First-principles data

Q: What does DFT-r2SCAN give for Co3PtPd2 (P3m1)?
A: The lattice parameter a is 2.673 Å and the lattice constant c is 12.79 Å.

Task: estimate the DFT (LDA) result for a substitutional Ge impurity at the Al site (9-fold site) in La3NiAl5 (P31m) (substituted fraction x = 1/15).
Answer: D(E) averaged from about 0.4 eV below to about 0.4 eV above E_F 0.632 states/eV per atom

Task: estimate the DFT-r2SCAN result for Fe6AlGa (Amm2) (remark: doubtful: it includes the strain energy of another functional's geometry).
Answer: ΔE_mix vs. P63/mmc Fe3Ga and P63/mmc Fe3Al 2.803 meV atom⁻¹

Task: estimate the DFT-PBEsol result for Ni5Cu3 (R-3m).
Answer: D(E) averaged from about 0.4 eV below to about 0.4 eV above E_F 1.340 states/eV per atom, spin polarization near E_F -36.79 % and largest local spin magnetic moment μ_spin 0.420 μB